DFT results

With DFT (r2SCAN), we obtain for Nb2MnTe4 in C2/m a net moment of 0.0 μB per atom.
With DFT (r2SCAN), we obtain for Sn4CuRh3Sr2 in P-4m2 a volume of 22 Å³ per atom.
Calculations on C15H12Br2O in Cc with r2SCAN+rVV10 yield a hole mass (at 11° from the normal to the bc plane) of 8.9 m_e and a hole mass (along b) of 11 m_e.
With r2SCAN+rVV10, we obtain for Ga3InTe4 in P63mc an electron density of states mass of 0.65 m_e, an effective density of conduction states at 300 K of 1.3e+19 per cm³, a distance to the next conduction band of 0.00 eV, a hole mass of 0.28 m_e, a hole density of states mass of 0.49 m_e and an effective density of valence states at 300 K of 8.6e+18 per cm³.
Calculations on SnRh2Sb in Pmn21 with DFT (r2SCAN) yield a permittivity at 633 nm (ε1) of 5.0 and a permittivity at 633 nm (ε2) of 22.
With DFT (r2SCAN), we obtain for AlZnV4N2 in P-6m2 a field gradient Vzz (Zn) of -7.62 ×10²¹ V/m², a field gradient's asymmetry (Zn) of 0.05, a quadrupole coupling size (Zn) of 22.5 MHz, a highest NQR line (Zn) of 6.74 MHz, a field gradient Vzz (Al) of -3.66 ×10²¹ V/m² and a field gradient's asymmetry (Al) of 0.07.
Calculations on BaAuAl2 in R-3m with DFT (r2SCAN) yield a reflectance (450 nm) of 39 %, a reflectance (550 nm) of 35 %, a reflectance (633 nm) of 41 % and a reflectance (650 nm) of 41 %.
Calculations on VTiCrO6 in P42nm with r2SCAN+U yield a mean spins with what they induce (Cr) of 3 μB.
With DFT (r2SCAN), we obtain for RhPd2Bi4 in C2/m a field gradient Vzz (Rh) of 1.70 ×10²¹ V/m², a field gradient's asymmetry (Rh) of 0.75, a field gradient Vzz (Pd) of -3.73 ×10²¹ V/m², a field gradient's asymmetry (Pd) of 0.32, a quadrupole coupling size (Pd) of 59.5 MHz and a highest NQR line (Pd) of 17.5 MHz.
Calculations on Mg3Pd in Pnma with DFT (r2SCAN) yield a states at the Fermi level of 0.40 per eV per atom.
Calculations on GdYO2 in P63/mmc with hybrid DFT (HSE06) yield a calculated band gap of 0.0 eV.
Calculations on SnMg4Si in R-3m with r2SCAN shifted to the HSE06 gap yield a calculated onset above band gap of 1.27 eV, an onset of direct absorption at 10 per μm of 2.29 eV, a direct absorption at 589 nm of 1.7 per μm and an efficiency of an ideal solar cell 0.5 μm thick by direct absorption of 1.1 %.